Simulation summary

formula; symmetry; case; theory; volume per atom [Å3/atom]
hexagonal TiSiC2; P6_3mc; +2% biaxial strain in the (0001) plane; PET-OMAD-S (machine-learned potential); 12
monoclinic SnSi4C5; Cm; -; PET-OMAD-S (machine-learned potential); 11
rhombohedral GeSnN2; R-3m; at 7.5 GPa; AM05; 12
tetragonal SnSiGe2; P-4m2; -; DFT (PBE); 26